Calculated properties

formula; symmetry; functional; remark; hole conductivity effective mass (directional harmonic mean) [m0]
HfK2Li2Se4; C2/m, monoclinic; GGA-PBEsol; doubtful; 0.501